Computed values

Cr4AgZnTe8 [F-43m]; PBEsol; ΔHf -0.2 eV/atom